Simulation summary

KScIn2Br6 (potassium scandium indium bromide) in R3, no. 146
functional: HSE
elastic constant C33: 11.41 GPa
elastic constant C44: 5.49 GPa
Poisson's ratio (Hill average): 0.378
longitudinal speed of sound in a polycrystal: 2.134 km/s
transverse speed of sound in a polycrystal: 0.944 km/s
elastic Debye temperature: 94.92 K

SrCuAl3 in Fmm2
functional: r²SCAN+SOC
density of states within about 0.4 eV of the Fermi level: 0.359 states/eV per atom

intermetallic TiNbNi in I4mm, no. 107
functional: GGA-PBEsol
density of states within about 0.2 eV of the Fermi level: 0.842 states/eV per atom
mean Fermi velocity: 3.284 10⁵ m/s
shear modulus (Hill average): 43.40 GPa
Young's modulus (Hill average): 120.4 GPa
elastic constant C11: 239.1 GPa
elastic constant C12: 117.6 GPa

Rb4AlGa3Si2Ge2 in Imm2
functional: PET-MAD-S 1.6+D3(BJ) (machine-learned potential)
remark: without LO-TO splitting
highest zone-center phonon frequency: 443 cm⁻¹

InAl2N3 in Imm2, +0.5% biaxial strain in the (010) plane
functional: GGA-PBEsol
volume: 12.0 Å³ per atom

intermetallic YRuIr in Imma, no. 74, +3% (001) biaxial strain
functional: r²SCAN
longest distance from Ir to its first shell of neighbours: 2.783 Å
strain normal to the (001) plane: -3.594 %

Hf3S3Se2Te in P3m1, +2.25% biaxial strain in the (0001) plane
functional: HSE06+D3(BJ)
calculated smallest direct gap: 0.792 eV

BN4PSi in R3, no. 146, +4.5% (10-10) biaxial strain
functional: GGA-PBEsol
static dielectric constant: 7.0

As2GaIn3N2 in Cm, no. 8
functional: r²SCAN
volume: 19.8 Å³ per atom

Zn2Hg4Se5Te in P3m1
functional: r²SCAN
volume: 28.2 Å³ per atom

ClK2ORb in P4/mbm, no. 127
functional: GGA-PBEsol
volume: 27.4 Å³ per atom

intermetallic TaZnAl2 in I-4m2, no. 119
functional: WC
remark: without LO-TO splitting
highest zone-center phonon frequency: 369 cm⁻¹